Computed values

crystal, symmetry, system, functional, remark, top zone-centre optical mode [1/cm]
F5GaK2, P4/mmm, cell parameters taken from K2AlF5, r2SCAN, without LO-TO splitting, 698